{"formula": "BeCdS4Zn2", "sg": "P3m1", "case": "+6.75% shear strain between [1-100] and [0001]", "xc": "r2SCAN meta-GGA", "lowest optical phonon at the zone centre (negative if imaginary) [cm⁻¹]": 42.27, "mean electronic relative permittivity": 5.351, "long-wavelength refractive index (mean over directions)": 2.313}
{"formula": "Ga2Ge3InLa3Y3", "sg": "C2", "case": "-3% biaxial strain in the (001) plane", "xc": "PET-OMat-S (machine-learned potential)", "volume [Å³ per atom]": 25.3}